{"formula": "Pd single atom + V_S(top) in free-standing 1T-HfS₂ monolayer", "xc": "rev-vdW-DF2 on r²SCAN+rVV10 geometries", "remark": "the same calculation in r2SCAN+rVV10 missed its lab check", "binding energy at the most stable site, relative to the free atom (positive = bound) [eV]": 4.79, "transition-state energy for penetration relative to the free atom [eV]": -2.34, "lowest-energy-site energy with respect to an adatom on the pristine monolayer [eV]": -1.38, "transition-state energy for passing through the sheet, relative to an adatom on the pristine sheet [eV]": 1.07}
{"formula": "non-crystalline Ga₂O₃", "case": "Ga atom (bonded to 4 O; to 5 O without the defect; 2.35 Å from the defect) at an O vacancy holding two H (charge +2; as one H on metal and a hydroxyl; the missing O was bonded to 4 Ga; nearest metals Ga at 1.8 Å, Ga at 2.1 Å, Ga at 2.2 Å, Ga at 2.4 Å and Ga at 3.3 Å)", "xc": "r²SCAN", "remark": "such values missed their lab check; a learned potential made the glass", "C_Q(⁷¹Ga) [MHz]": -23.3, "asymmetry ηQ of the quadrupole coupling tensor": 0.72}
{"formula": "F-doped β-Ga₂O₃ (C2/m, 1.67% of O sites substituted, 9.5×10²⁰ cm⁻³)", "case": "neutral dopant in a periodic supercell, site coordinated by 3 Ga (1 tetrahedral), undoped r2SCAN lattice parameters, Cs site symmetry, without SOC", "xc": "r²SCAN", "remark": "not checked against measurements; another form is close in energy, and other methods may prefer it", "electron Fermi energy (EF − Ec) with the donors replaced by host atoms and their electrons compensated by jellium [eV]": 1.046}
{"formula": "SiH2(NHtBu)2 adsorbed on amorphous SiO2 with 4.1 OH per nm²", "case": "non-dissociative adsorption, θ = 0.69 nm⁻²", "xc": "rev-vdW-DF2//r²SCAN+rVV10", "remark": "the same calculation in r2SCAN+rVV10 missed its lab check; one small patch, and a learned potential made the glass; the surface is metastable, as it has a lower form", "adsorption energy (negative if bound) [eV]": -1.16}
{"formula": "gaseous RuCpMe(CO)", "case": "name: carbonyl(cyclopentadienyl)(methyl)ruthenium", "xc": "ωB97M-V without VV10//ωB97X-D3(BJ)", "remark": "not checked against measurements", "isotropic static electronic polarizability [Å3]": 17.4}
{"formula": "Al(C₂H₅)₂* + CoCl₂* -> Al(C₂H₅)₂Cl* + CoCl* on Al/Co-terminated CoAl (110)", "xc": "optB88-vdW//rev-vdW-DF2", "remark": "the same calculation in rev-vdW-DF2 missed its lab check; the saddle has no imaginary mode on a rigid slab; close to its periodic image, so may depend on the cell's size; the saddle is only one stage's, and another may be higher; the barrier may be too low, as DFT didn't follow the whole path; DFT didn't follow the whole path", "reaction barrier referenced to the separately adsorbed reactants [eV]": 0.35}
{"formula": "I4/mmm Pt2Si(112) with one adsorbed N atom per cell", "case": "137 Å² surface cell", "xc": "PBEsol + Boltzmann transport", "remark": "the same calculation in r2SCAN missed its lab check on pure metals", "surface diffuseness 1 − p (0 = fully specular)": 0.845, "surface-scattering contribution to the resistivity–thickness product per surface, thick-film limit, averaged over current directions [μΩ cm nm]": 25.51, "dρ/d(1/t) per surface in the thick-film limit, J ∥ [111̄] [μΩ cm nm]": 20.38, "dρ/d(1/t) per surface in the thick-film limit, J ∥ [11̄0] [μΩ cm nm]": 30.64, "diffuse scattering cross-section per defect, σ_diff [Å²]": 8.9, "increase in ρt over the clean surface, normalized to 1 defect per nm² [μΩ cm nm]": 2.68}
{"formula": "AlH₃* + NiCl₂* -> AlH₃Cl* + NiCl* on Al/Ni-terminated NiAl (110)", "xc": "r²SCAN+rVV10//rev-vdW-DF2", "remark": "this method puts whole depositions too far uphill", "ΔrE for separately adsorbed species [eV]": -0.52}
{"formula": "one K atom on suspended single-layer 1H-MoTe₂ with one O substituting for Te on the upper side", "xc": "rev-vdW-DF2 on r²SCAN+rVV10 geometries", "remark": "the same calculation in r2SCAN+rVV10 missed its lab check", "binding energy at the most stable site, relative to the free atom (positive = bound) [eV]": 1.98, "transition-state energy for penetration relative to the free atom [eV]": 3.23, "lowest-energy-site energy with respect to an adatom on the pristine monolayer [eV]": -0.78, "transition-state energy for passing through the sheet, relative to an adatom on the pristine sheet [eV]": 4.43}
{"formula": "reaction Ru(cyclo[CH2CHCHCHCHCH])(cymene)* → Ru(cymene)* + cyclo[CH2CHCHCHCHCH]* on Ru(10-15)", "case": "cymene: p-cymene", "xc": "harmonic transition-state theory on r²SCAN+rVV10//rev-vdW-DF2", "remark": "the same calculation in rev-vdW-DF2 missed its lab check on barriers", "log10 of the forward rate coefficient in s⁻¹ at 200 °C": 8.2, "log10 of the forward rate coefficient in s⁻¹ at 300 °C": 9.0, "log10 of the forward rate coefficient in s⁻¹ at 400 °C": 9.6, "log10 of the reverse rate constant in s⁻¹ at 300 °C, per site at unit coverages": 2.5}
{"formula": "β-Ga₂O₃ (C2/m) with 2.78% Br occupancy of the O sublattice (N_Br = 1.6×10²¹ cm⁻³)", "case": "periodic array of neutral dopants, site beside 3 Ga (1 of them tetrahedral), at the undoped r2SCAN lattice, no spin-orbit coupling", "xc": "LAK on r²SCAN geometries", "remark": "not checked against measurements; forms that distort the whole host were lower", "electron Fermi energy (EF − Ec) with the donors replaced by host atoms and their electrons compensated by jellium [eV]": 1.343}
{"formula": "4H-carborundum", "case": "O substitutional on C, at the h site of C, total magnetic moment 0 μ_B for q = +2 and 1 μ_B for q = +1", "xc": "r²SCAN", "configuration-coordinate difference ΔQ between the q = +2 and q = +1 equilibrium geometries [amu^½ Å]": 2.23, "max. atomic displacement, +2/+1 [Å]": 0.44}
{"formula": "interstitial O₂ molecule in amorphous In-Ga-Zn oxide (In:Ga:Zn = 1:4:1)", "case": "site: beside a void, form at q = 0: triplet O₂, metal bonds: none on either O", "xc": "HSE06 (relaxed in HSE06)", "remark": "a learned potential made the glass; not checked against measurements, and a related check on crystals missed; one site in one model", "effective electron correlation energy (U) [eV]": 0.00}
{"formula": "adsorbate-free Cu(111)", "case": "surface Cu atom (bonded to 9 Cu, and to O of the adsorbate; 0.1 Å above the adsorbate-free surface's top heavy atom; one of 5 alike) beside reacted Ge(OMe)4 (split into C3H9GeO3 (on Cu) and CH3O (on Cu)), coverage 1.14 × 10¹⁴ cm⁻²", "xc": "r²SCAN on r²SCAN+rVV10 geometries", "remark": "other products may be lower", "ground-state Bader charge of Cu [e]": 0.17, "Bader charge on Cu in the core-hole state, including the charge of the hole [e]": 0.68, "full span of initial-state Cu 2p3/2 XPS shifts within the set of like atoms (highest − lowest) [eV]": 0.18}
{"formula": "loss of one N atom from adsorbed CH₃N to the Mo(111) surface, leaving CH₃* and N*", "xc": "r²SCAN+rVV10//rev-vdW-DF2", "remark": "not checked against measurements", "ΔrE for separately adsorbed species [eV]": -0.75}
{"formula": "organosilicate glass (SiCOH) with CH3/Si = 1 (Si₂₂C₂₂O₃₃H₆₆ model)", "case": "reaction Si-CH3 + H2O → Si-OH + CH4 of one molecule with one Si-CH3 bond, single representative site before gas exposure, Si-C length 1.84 Å, attacked Si coordination 3 O + 1 C, leaving C coordination 3 H + 1 Si, angles at C of 109, 111 and 113 deg to the bond", "xc": "r²SCAN+rVV10", "remark": "the glass is a bond-switching model", "Bader charge on Si at the site of attack [e]": 3.15, "Bader charge of the leaving carbon [e]": -0.74}